Crystal & Space group & System & Method & Density of states N(E) averaged over approximately E$_F$ ± 0.2 eV [states/eV per atom] \\
\hline
trigonal NbMoS$_3$Se & P3m1, trigonal & +1.2% biaxial strain in the (0001) plane & LDA & 0.460 \\
hafnium niobium oxide HfNbO4 & Cmmm & - & LAK & 0.408 \\